Computed values

[r2SCAN] MgZrS3O12 (R3c) (remark: has imaginary modes): electronic permittivity = 2.54, ionic permittivity = 4.75, refractive index = 1.60, birefringence = 0.020, reflectance below the gap = 0.053, electronic polarisability = 20.2 Å³ per formula unit
[HSE06] AlBeNa3Si2O8 (P21212): electronic permittivity = 2.34, refractive index = 1.53, birefringence = 0.005, reflectance below the gap = 0.044, electronic polarisability = 13.2 Å³ per formula unit
[HSE06] lithium indium tungstate (C2/c): electronic permittivity = 4.14, refractive index = 2.03, birefringence = 0.135, reflectance below the gap = 0.116, electronic polarisability = 16.9 Å³ per formula unit
[r2SCAN] Sr2ZrF8 (I-42m) (remark: has imaginary modes): electronic permittivity = 2.23, refractive index = 1.49, birefringence = 0.015, reflectance below the gap = 0.039, electronic polarisability = 11.9 Å³ per formula unit, highest polar longitudinal frequency = 596 cm-1
[HSE06] Gd2O3 (R-3c): electronic permittivity = 3.88, refractive index = 1.97, birefringence = 0.053, reflectance below the gap = 0.107, electronic polarisability = 8.94 Å³ per formula unit; vs experiment: Gd2O3 (cubic, Ia-3): refractive index = 1.96 (single crystal, at 589 nm, 298 K); Gd2O3 (phase not stated): electronic permittivity = 4.4 (from n squared)
[r2SCAN] calcium titanium phosphate (R-3): electronic permittivity = 3.56, ionic permittivity = 10.9, refractive index = 1.89, birefringence = 0.009, reflectance below the gap = 0.094, electronic polarisability = 49.4 Å³ per formula unit
[r2SCAN] HoAgSe2 (P212121): electronic permittivity = 7.71, ionic permittivity = 9.01, refractive index = 2.78, birefringence = 0.121, reflectance below the gap = 0.221, electronic polarisability = 16.2 Å³ per formula unit
[HSE06] Al3TmC3 (P63/mmc): electronic permittivity = 9.07, refractive index = 3.01, birefringence = 0.160, reflectance below the gap = 0.251, electronic polarisability = 14.9 Å³ per formula unit
[HSE06] NaAsS2 (P21/c): electronic permittivity = 4.99, refractive index = 2.23, birefringence = 0.372, reflectance below the gap = 0.146, electronic polarisability = 12.9 Å³ per formula unit
[HSE06] MoZrCa2O6 (P21/c): electronic permittivity = 4.75, refractive index = 2.18, birefringence = 0.052, reflectance below the gap = 0.138, electronic polarisability = 16.5 Å³ per formula unit
[r2SCAN] ZrF4 (P42/m): electronic permittivity = 2.71, ionic permittivity = 8.27, refractive index = 1.65, birefringence = 0.003, reflectance below the gap = 0.060, electronic polarisability = 5.25 Å³ per formula unit; vs experiment: ZrF4 (monoclinic, C2/c): refractive index = 1.59 (at 589 nm)
[r2SCAN and HSE06] Nb4Li3O12 (P1): electronic permittivity = 4.75, ionic permittivity = 34.4, refractive index = 2.18, birefringence = 0.109, reflectance below the gap = 0.138, electronic polarisability = 28.6 Å³ per formula unit
[r2SCAN and HSE06] CuAgCa2F8 (P-1): electronic permittivity = 2.41, ionic permittivity = 4.14, refractive index = 1.55, birefringence = 0.155, reflectance below the gap = 0.047, electronic polarisability = 12.2 Å³ per formula unit
[r2SCAN+U and HSE06] Mg2SnVO6 (P1): electronic permittivity = 4.25, ionic permittivity = 12.4, refractive index = 2.06, birefringence = 0.054, reflectance below the gap = 0.120, electronic polarisability = 13.0 Å³ per formula unit
[r2SCAN+U and HSE06] Sr4FeSbO8 (Cmmm) (remark: has imaginary modes): electronic permittivity = 3.78, ionic permittivity = 17.5, refractive index = 1.94, birefringence = 0.031, reflectance below the gap = 0.103, electronic polarisability = 22.7 Å³ per formula unit
[r2SCAN and r2SCAN+rVV10] CaSr2Te3 (P-3m1): electronic permittivity = 5.56, ionic permittivity = 4.98, refractive index = 2.36, birefringence = 0.000, reflectance below the gap = 0.164, electronic polarisability = 30.5 Å³ per formula unit